Crystal	Symmetry	System	Theory	Remark	Conduction-band effective mass [mₑ]
AlAs₆Ga₄In	P3m1	-	DFT-PBEsol	doubtful: the gap is so narrow that the bands may be inverted	0.03
Li2MnV3O8	R3m	-1.5% uniaxial strain along [0001], other dimensions held	DFT-PBE	doubtful: the gap is so narrow that the bands may be inverted	1.66